* Ni2 Si2 Ti1 W1(010) surface [P2$_{1}$/m, monoclinic], 3.6-Å-thick slab: HISS computed energy gap 0.00 eV
* Au1 Pd14 Zr1 [P4/mmm, tetragonal], neutral $\mathrm{Zr_{Pd}}$ (site 5 of 5), supercell size: 32 atoms, reference: pure elements: MACE-MPA-0 (machine-learned potential) formation energy E$_{f}$ -2.92 eV
* Cu3 Hf5 [P4/mmm, tetragonal], neutral $\mathrm{V_{Hf}}$ (site 3 of 3), supercell of 32 atoms: PBEsol DOS within ~0.4 eV of E$_{F}$ 0.922 states/eV per atom
* Ge2 Np1 Rh2(100) surface [I4/mmm, tetragonal], 6.1-Å-thick slab: MACE-MPA-0 (machine-learned potential) specific surface energy 1.49 J/m^2
* β-PtO$_{2}$(110) surface, 15.9-Å-thick slab: HSE06 (remark: doubtful: it includes the strain energy of another functional's geometry) specific surface energy 1.74 J/m^2
* Pb4Sn4S2TeSe5 [Pm]: PBEsol mixing enthalpy with respect to R-3m Pb$_{2}$Sn$_{2}$SSe$_{3}$ and R-3m Pb$_{2}$Sn$_{2}$STe$_{3}$ 5.721 meV atom⁻¹
* Mg1 Pd1 Sr1, slab model of the (100) surface, approximately 8 Å thick, with Ni on the outermost Pd sites: PBEsol DOS within ~0.2 eV of E$_{F}$ 0.463 states/eV per atom
* Al9 Nb1 Ta2 [I4/mmm, tetragonal], neutral $\mathrm{Al_{Nb}}$, supercell size: 48 atoms, reference: pure elements: r2SCAN+rVV10 formation energy E$_{f}$ 3.52 eV
* C5 Nb1 Ta3 V1 [R3m, rhombohedral], neutral $\mathrm{Vac_{Ta}}$ (site 2 of 3), supercell size: 40 atoms, reference: pure elements: r²SCAN formation energy E$_{f}$ 4.20 eV
* CdI2-type HfTe$_{2}$, $\mathrm{Ni_{Hf}}$, 1/9 substitution: OFR2 DOS within ~0.4 eV of E$_{F}$ 0.328 states/eV per atom
* In3 Mg2 S8 V1 [R-3m, rhombohedral], neutral $\mathrm{Cu_{i}}$, supercell of 28 atoms: r²SCAN DOS within ~0.4 eV of E$_{F}$ 0.152 states/eV per atom, spin polarization near the Fermi level 99.84 %, total spin magnetic moment of the cell 5 μ_B, largest local spin magnetic moment μ$_{spin}$ 2.285 μ_B
* Fe1 Ti4(101) surface [I4/m, tetragonal], 11.0-Å-thick slab: r²SCAN mean nearest-neighbour distance 2.435 Å, slab thickness d between the centres of the outermost atoms 10.32 Å, shortest interatomic distance 2.313 Å
* Y6AsSb5 [C2/m]: MACE-MPA-0 (machine-learned potential) (remark: without LO-TO splitting) highest phonon wavenumber at q = 0 (without LO–TO splitting) 173 cm⁻¹
* Pd3 Te2 [Cmcm, orthorhombic]: PBEsol average volume per atom 19.2 Å³/atom
* Nb1 Ta7 [I4/mmm, tetragonal]: PBEsol computed energy gap 0.00 eV
* Au1 Cu7 [Fm-3m, cubic], neutral $\mathrm{Au_{Cu}}$ (next to 12 Cu), supercell of 32 atoms: r2SCAN+SOC (remark: doubtful) DOS within ~0.4 eV of E$_{F}$ 0.296 states/eV per atom